| Compound | Symmetry | Case | expt. | Theory | E_vac − EF [eV] |
|---|---|---|---|---|---|
| rock-salt hafnium carbide | - | (100) surface plane | work function = 3.26 eV (single crystal, (100) face, emitter tip, from Fowler-Nordheim slope and energy distribution, field emission) | r2SCAN meta-GGA | 4.13 |
| beta-Ni2ThP2 | - | (101) surface plane, non-spin-polarized | - | r2SCAN meta-GGA | 2.88 |
| Nb2Ta2C3 | C2/m, no. 12 | (31-1) surface plane | - | r2SCAN meta-GGA | 3.71 |
| Al3Pd2Y | P6/mmm, no. 191 | (11-20) surface plane | - | r2SCAN meta-GGA | 4.22 |
| AcCu3 | P63/mmc | (30-31) surface | - | r2SCAN meta-GGA | 3.11 |
| Pd13Al2 | C2/m | (511) surface | - | r2SCAN meta-GGA | 5.03 |
| monoclinic cobalt monogermanide | - | (010) surface plane, non-spin-polarized | - | r2SCAN meta-GGA | 4.92 |
| thallium | P63/mmc, no. 194 | (11-20) surface plane | Tl (P63/mmc): work function = 3.68 eV (photoelectric) | r²SCAN+rVV10 | 3.73 |
| CsCl-type PtSc | - | (211) surface plane | - | r²SCAN+rVV10 | 3.51 |
| Al2GaFe3 | P63/mmc, no. 194 | (11-20) surface plane | - | r2SCAN meta-GGA | 3.75 |
| Ni7GaSi16 | Fm-3m | (100) surface, no spin | - | r2SCAN meta-GGA | 4.89 |
| Nb3Cu2 | I4/mmm | (112) surface | - | DFT (PBEsol) | 4.23 |
| RhScSb | F-43m, no. 216 | (100) surface plane | - | r2SCAN meta-GGA | 3.99 |
| Sn3RbTe4 | Cmmm, no. 65 | (201) surface plane | - | r²SCAN+rVV10 | 3.83 |
| HfPdTe2 | Pmna, no. 53 | (010) surface plane | - | r²SCAN+rVV10 | 5.03 |
| WNb3 | Fm-3m, no. 225 | (211) surface plane | - | r2SCAN meta-GGA | 3.82 |
| HfTi3N4 | R-3m | (01-15) surface | - | r2SCAN meta-GGA | 2.94 |
| KPt2In2 | I4/mmm | (001) surface | - | r²SCAN+rVV10 | 2.51 |
| Rh2TbSi2 | I4/mmm, no. 139 | (001) surface plane | - | r2SCAN meta-GGA | 2.80 |
| α-ThSi2-type lanthanum disilicide | - | (103) surface plane | - | r2SCAN meta-GGA | 4.03 |
| Co6Mn5Ge | P-3m1, no. 164 | (01-14) surface plane | - | r2SCAN meta-GGA | 4.42 |
| ditantalum silicide | Fddd, no. 70 | (010) surface plane | - | r2SCAN meta-GGA | 4.02 |
| Ga3Cu2La | P6/mmm, no. 191 | (11-21) surface plane | - | r2SCAN meta-GGA | 3.97 |
| NiMg2Sc2 | I4/mmm, no. 139 | (001) surface plane, non-spin-polarized | - | r²SCAN+rVV10 | 3.31 |